DFT results

Ta6Cu4Ga3 (space group Pnma), pair: Cu Ga
functional: PET-MAD, in a cluster expansion on structures that the potential relaxed and DFT didn't
remark: not scaled to DFT
ordering energy by a learned potential's cluster expansion, scaled to DFT: 20 meV per atom